Computed values

Calculations on N at the coincidence-site interface joining Ir(111) to TiN(001) (1 solute per 1.02 nm², 16:11 surface unit cell match, twist angle 4.3°, TiN strain 3.6% and 0.3%) with r2SCAN (remark: not checked against measurements; an idealized interface, with no sites tried inside the TiN) yield an interstitial-solute segregation energy to the TiN fracture surface from bulk iridium (negative for favorable segregation) of -1.95 eV.
Calculations on NF3 adsorbed on the amorphous InGaZnO4 surface carrying 6.9 OH per square nanometre (adsorbed without dissociation, 0.86/nm²) with r2SCAN+rVV10 (remark: one small patch, and a learned potential made the glass; the surface is metastable, as it has a lower form; at best metastable, as a reacted form is lower in r2SCAN+rVV10) yield a nearest nonbonded approach of adsorbate N to surface Ga of 2.85 Å and a largest F-N bond length change, adsorbed minus free molecule of -0.021 Å.
Calculations on Br substituting for Si (BrSi) in FeSi-type RuSi [P2_13] (Δμi = 0 for all elements, relative to the elemental phases) with r2SCAN with HSE06 band edges (remark: an unsure finite-size correction; not checked against measurements) yield a defect formation energy at mid-gap of 5.30 eV and a lowest-formation-energy charge state at midgap of 1 e.
With r2SCAN+rVV10, we obtain for initially bare rutile TiO2(110), after adsorbing 0.9 HF per nm² (1.15 nm² cell) (remark: from a provisional projection; sensitive to the slab's thickness) an average ICOHP of the H-O bonds for added H coordinated to 1 O of -9.38 eV and a mean hydrogen–oxygen bond order (ICOBI) for added hydrogen bound to 1 O of 0.78.
With transition-state theory on HSE06-D3(BJ)//r2SCAN+rVV10, we obtain for the reaction MoO2Br2 → MoO2Br2* (in which the surface's Si-N bond parts) at a full inhibitor layer of acetic acid (bound by AcOH + NH2* → C2H3O2* + NH3; 4.3 per nm²) on amorphous Si3N4 with 4.3×10¹⁴ cm⁻² NH2 and 4.3×10¹⁴ cm⁻² NH (surface cell area 1.16 nm², p = 10 Pa) (remark: not checked against measurements; its edge-sharing tetrahedra may be unusually reactive; one patch of a glass that a learned potential made; the product can fall back, so it assumes a further step that takes 1 s; the slab has a lower form; with estimated vibrations) a log10 of the site-normalized net reaction rate in s⁻¹ at 250 °C, with competing channels neglected of -2.4, a log10 of the site-normalized net reaction rate in s⁻¹ at 400 °C, with competing channels neglected of -4.9 and a log10 of the site-normalized net reaction rate in s⁻¹ at 550 °C, with competing channels neglected of -6.4.
With transition-state theory on r2SCAN+rVV10, we obtain for the reaction MoO2Cl2 → MoOCl2* + O* at a full inhibitor layer of 3-hexyne (bound by hexyne → C6H9* + ½ H2; 3.4 per nm²) on clean W(110) (surface cell area 1.48 nm², p = 10 Pa) (remark: not checked against measurements; from a constrained structure, not a true saddle; the top may be a constrained point on the way into the layer; with estimated vibrations) a log10 of the site-normalized net reaction rate in s⁻¹ at 250 °C, with competing channels neglected of 1.9, a log10 of the site-normalized net reaction rate in s⁻¹ at 400 °C, with competing channels neglected of 1.3 and a log10 of the site-normalized net reaction rate in s⁻¹ at 550 °C, with competing channels neglected of 1.0.
Calculations on aluminum at the coincidence-lattice interface of rhodium (111) with the nitrogen-terminated (111) face of TiN (most open Rh site substituted (one solute per 1.00 nm²), 16:13 commensurate cells, misorientation 13.9°, TiN strains -0.4% and -0.4%) with r2SCAN (remark: not checked against measurements; an idealized interface, with no sites tried inside the TiN) yield a ΔE_seg (bulk Rh substitutional reference, negative = exothermic segregation) of -0.11 eV.
Calculations on the gas-phase electron–CaBr2 collision process yielding the CaBr⁺ fragment ion, a neutral Br atom and 2 free electrons with PBE0-D3(BJ)//ωB97X-D3(BJ) (remark: not checked against measurements) yield a thermochemical threshold at 0 K of 10.29 eV.
With HSE06 on r2SCAN geometries, we obtain for an extra Na atom in silicon-rich hydrogenated amorphous silicon nitride (SiN:H) with 13% H (charge 0, mean over cells) (remark: not checked against measurements; the glass is a bond-switching model; charge or spin leaves the guest in some cells; a lower path may be missing) a diffusion barrier for 10 Å of travel starting at the global-minimum site of 2.36 eV.
With r2SCAN+rVV10, we obtain for layered hexagonal (held flat) Al0.83Sc0.17N with In on 2.08% of the cation sites (stress-free, one quasi-random Al39Sc8InN48 cell) an effective coordination number of N of 4.6 and a mean bond length around N of 1.983 Å.
Calculations on a vacant Ga site neighboring F substituting for N (VGa–FN) in wurtzite GaN (spin state with total moment 2 μB for defect charge +1 and 1 μB for defect charge 0) with HISS (remark: the spin is unsure; such values missed their lab check) yield a full width at half maximum of the emission band at 0 K for electron capture at charge +1 of 0.45 eV and a PL FWHM (0 K, hole capture, initial charge 0) of 0.42 eV.
With ωB97M-V//r2SCAN+rVV10, we obtain for N2O adsorbed on α-cristobalite SiO2(101) with 4.9 Si-CH3 per nm² (coverage 0.61 per nm², reacted: CH3N2O (with CH3 from the surface, on Si)) (remark: not checked against measurements; other products may be lower) an adsorption energy of the reacted state relative to the gas-phase molecule (negative if exothermic) of -0.67 eV.
With HSE06 on r2SCAN geometries, we obtain for an O atom (neighbours Ga at 1.86 Å (which has 5 O), Ga at 1.89 Å (3 O), Ga at 1.99 Å (5 O); 3.02 Å from the defect) at an O vacancy (charge +1; the missing O was bonded to 3 Ga; nearest metals Ga at 1.9 Å, Ga at 2.0 Å, Ga at 2.5 Å, In at 3.2 Å and Ga at 3.3 Å) in a-In-Ga-O (cation ratio In:Ga = 1:2) (remark: not checked against measurements; a learned potential made the glass; it may ionize in a larger cell; this form is never the stable one in HSE06) a ¹⁷O a_iso of -70.3 MHz, a ¹⁷O hyperfine principal value (smallest in magnitude) of -58.9 MHz, an intermediate-magnitude principal value of the ¹⁷O hyperfine tensor of -59.5 MHz and a largest-magnitude ¹⁷O A-tensor principal component of -92.5 MHz.
With rev-vdW-DF2//r2SCAN+rVV10, we obtain for the reaction C6H13S* + H2 → HexSH + H* at a full inhibitor layer of hexanethiol (bound by HexSH → C6H13S* + ½ H2; 6.1 per nm²) on clean Cu(111) (1.48 nm² supercell) (remark: r2SCAN+rVV10 missed its lab check on layers' densities and losses; a higher saddle may lie on the way) an ETS − E(separated reactants) of 1.18 eV and a largest barrier from any local minimum along the path of 0.79 eV.
Calculations on an As atom (bonded to 1 As at 2.55 Å, 1 Ga at 2.59 Å and 1 In at 2.76 Å; 0.0 Å from the defect's centre; 0.9 Å into the In0.5Ga0.5As from the interface) at an As dangling bond (backed by one Al, one Ga and one In) (charge +1; 0.9 Å into the In0.5Ga0.5As from the interface) in a stack of Al2O3 on As-terminated In0.5Ga0.5As(001) with HSE06 ΔSCF (remark: atoms' shifts narrowly missed their lab check; one small model of the interface; the alloy is an ordered stand-in; atoms move off their sites; the defect has rebonded away from its first site) yield an As 3d core-level shift relative to the same atom in the defect-free structure of 0.07 eV.
Calculations on hexagonal Pt2Si3 [P6_3/mmc] (relaxed using the r2SCAN functional) with r2SCAN yield a Fermi velocity averaged over the Fermi surface of 9.93 ×10⁵ m/s.